When ordered Hf0.75Ti0.25O2 (P2/m) (+0.5% biaxial strain in the (100) plane) is calculated with DFT (PBE), the volume is 12.3 Å³/atom.

We ran DFT (PBE) on IrMn10Sm2 (I4/mmm) and found that its formation energy is 0.15 eV/atom.

When As2In6PSb3 (P3m1) is calculated with HSE03, the calculated band gap is 0.00 eV.

We ran MACE-MPA-0 (machine-learned potential) on Ti4CoNi3Si4 (Pm) and found that its shear modulus (Hill average) is 84.32 GPa, its Young's modulus (Hill average) is 216.7 GPa, its Poisson's ratio (Hill average) is 0.285, its longitudinal speed of sound in a polycrystal is 7.049 km/s, its transverse speed of sound in a polycrystal is 3.867 km/s and its elastic Debye temperature is 542.8 K.

When Al2N4ScY (R-3m) is calculated with PET-MAD-S 1.6 (machine-learned potential), the lowest optical phonon at the zone centre (negative if imaginary) is 72.96 cm⁻¹.

When Mg3Hf2O7 (Cmc21) is calculated with r2SCAN meta-GGA (remark: doubtful), the hole mass (harmonic mean over directions) is 1.073 m_e.

We ran PBEsol+D3(BJ) on Cd2S3Zn (Imm2) (at 6 GPa) and found that its calculated smallest direct gap is 1.270 eV.

We ran AM05 on NV (P63/mmc) (on the lattice of MoN) and found that its density of states within about 0.2 eV of the Fermi level is 0.419 states/eV per atom.

When La2LuO6Y (P3m1) is calculated with DFT (PBE), the calculated band gap is 3.45 eV.

When PdSn (Pnma) (+0.5% biaxial strain in the (010) plane) is calculated with LAK, the density of states within about 0.2 eV of the Fermi level is 0.219 states/eV per atom.

We ran non-SCC DFTB (tight binding) on w-BN (P63mc) (+3% uniaxial strain along [11-20]) and found that its energy relative to the unstrained cell is 10.98 meV/atom and its uniaxial stress, positive in tension is 17.55 GPa.

We ran PBE0@PBE on ordered Hf0.5Zr0.5O2 (P-4m2) (+1.6% biaxial strain in the (110) plane, other dimensions held) and found that its calculated band gap is 6.97 eV.

When Ba2SrTi3O9 (Cmmm) (+1.2% uniaxial strain along [100]) is calculated with r2SCAN meta-GGA, the calculated band gap is 2.15 eV.

When HfZr3O8 (Pmm2) (+3% biaxial strain in the (001) plane) is calculated with HSE06@PBE, the calculated band gap is 5.54 eV.

We ran WC on GeSc2Se2Te2 (I-4m2) and found that its formation energy is -1.03 eV/atom.

We ran r2SCAN+rVV10 on NaScTi2O6 (P4/mmm) (remark: doubtful) and found that its electron effective mass is 0.61 m_e.